indium dangling bond with two P neighbours and one O neighbour plus an added Cl atom, near a HfO2/InP(001) (In-terminated) interface, 1.0 Å deep in InP, measured from interface 2, its cation-terminated (001) bottom face adjoining HfO2; HISS (remark: one site in one model; a lower structure may be missing; the passivant also bonds to other atoms; the same calculation in HSE06 missed its lab check); thermodynamic charge transition level ε(+2/0) referenced to the InP valence band maximum: 0.64 eV
In dangling bond (backed by two P and one O) with Si in place of the In near the interface of Al2O3 on In-terminated InP(001), distance into InP from interface 1: 0.4 Å (upper cation-terminated (001) face of InP, Al2O3 overlayer); HSE06 (remark: one site in one model; one charge is only metastable; the defect moves or rebonds away from this site; a nearby site is lower; a lower state of another sort isn't counted; this method missed its lab check); thermodynamic charge transition level ε(0/-2) referenced to the InP valence band maximum: 2.39 eV; thermodynamic charge transition level ε(-1/-2) referenced to the InP valence band maximum: 1.87 eV